At the PBE, from the Fermi surface level, Y5Ge3 in P63/mcm shows a mean free-carrier plasma frequency ωpl of 1.63 eV. As measured, CuSe2 (phase not stated) has a plasma energy of 5.4 eV (approximate, free-carrier part with interband transitions removed, reflectivity Drude-oscillator fit). At the r2SCAN, from the Fermi surface level, petříčekite (CuSe2) shows a mean free-carrier plasma frequency ωpl of 4.74 eV. According to r2SCAN, from the Fermi surface, Th3PtCd5 in P-6, No. 174 has a mean free-carrier plasma frequency ωpl of 2.46 eV. According to r2SCAN, from the Fermi surface, WFeP in Pnma, No. 62 has a mean free-carrier plasma frequency ωpl of 1.83 eV. According to r2SCAN, from the Fermi surface, Li2ZnAl in F-43m has a mean free-carrier plasma frequency ωpl of 7.26 eV. At the r2SCAN, from the Fermi surface level, ordered Hf0.5Ti0.5VGa in Amm2, No. 38 shows a mean free-carrier plasma frequency ωpl of 2.36 eV. At the r2SCAN+rVV10, from the Fermi surface level, Ti2CSb2 in P-3m1 shows a mean free-carrier plasma frequency ωpl of 4.91 eV. At the r2SCAN+rVV10, from the Fermi surface level, Li5Pd2 in P4/mbm, No. 127 shows a mean free-carrier plasma frequency ωpl of 5.38 eV.